Calculations on Br hopping between interstitial positions in platinum dialuminide in Fm3̄m (at rest Br takes a site of Pt and pushes that atom out, at the highest saddle for diffusion in three dimensions, Br next to 6 Al and 2 Pt, host Al displaced off the lattice sites) with r2SCAN yield a d_min(Br-Al) of 2.43 Å, a d_min(Br-Pt) of 2.57 Å, a Br–vacancy distance (vacancy on the nearest ideal Al site) of 1.64 Å and a Br hop length of 2.61 Å.